DFT results

compound, symmetry, case, theory, remark, result
Pt₄Ag₅(110) surface, I4/mmm, 12.0 Å film, TM, -, work function 5.29 eV
CaMgS₂O₈, P3̄m1, -, r2SCAN, -, a 5.087 Å; lattice parameter c 6.614 Å
CuSn2S4, I41/amd, "Zn substituting for Cu, 1 in 4", LDA, -, density of states within about 0.4 eV of the Fermi energy 0.387 states/eV per atom
HfTi₃C₂N₂, P4mm, "point defect Mn_Ti (site 1 of 3), 1 in 12", HSE06, -, density of states within about 0.4 eV of the Fermi energy 0.195 states/eV per atom; spin polarization near EF -1.34 %; net magnetic moment of the simulation cell (spin only) 4.175 μ_B; largest local magnetic moment (spin contribution) 4.172 μ_B
Cd₃HgO₄, Pmn2₁, -, MACE-MPA-0 (machine-learned potential), -, volume 17.5 Å3/atom
InAl4P2As3, Imm2, "(100) surface, 6.0 Å film", HSE06, -, surface energy γ 0.86 J/m²
Y6NiBr10, P-1, -, HSE06, -, calculated minimum direct band gap 1.109 eV
Ti4NbNi3Ge4, Pm, "Pd substituting for Ni (3-fold site), 1 in 6", r2SCAN, -, a 6.420 Å; unit-cell parameter b 3.694 Å; lattice parameter c 7.499 Å; average distance from the impurity site to the 3 nearest atoms 2.516 Å; per-atom volume change ΔV/V0 1.409 %
L12 TaCo₃, -, -, PBEsol, -, density of states within about 0.4 eV of the Fermi energy 1.090 states/eV per atom
CoNi₃Si₈, Fmmm, -, PBEsol, -, density of states within about 0.4 eV of the Fermi energy 0.191 states/eV per atom
CaMg₂P₂O₈, P3̄, -, HSE06, -, calculated minimum direct band gap 6.804 eV
Sn₅Ge₃Si₄, P3m1, "point defect V_Sn⁰ (site 5 of 5), 36-atom cell, from the pure elements", LDA, doubtful: it includes the strain energy of another functional's geometry, E_f 0.38 eV